Computed values

compound, system, theory, remark, average BEC of Mo along a [e], mean molybdenum dynamical effective charge along the b axis [e], average Born effective charge of Mo along the c axis [e], average BEC of O along a [e], mean oxygen dynamical effective charge along the b axis [e], average Born effective charge of O along the c axis [e]
"anatase TiO2:In,Mo (2 In and 1 Mo at Ti sites, 8-formula-unit cell)", "most stable configuration found, fully relaxed cell, P1 symmetry, ideal anatase axes with a ≤ b", PBEsol on r²SCAN+rVV10 geometries, not checked against measurements, 6.10, 6.40, 6.68, -2.77, -2.86, -2.50